r2SCAN+rVV10 run on polar orthorhombic (Pca21) ZrO2 with Gd on 6.25% of the cation sites and compensating vacancies on 1.56% of the O sites, (001) film at -2% biaxial strain, one quasi-random Zr30Gd2O63 cell finished: average Bader charge of Gd = 2.21 e, average Bader charge of Zr = 2.68 e, average Bader charge of O = -1.35 e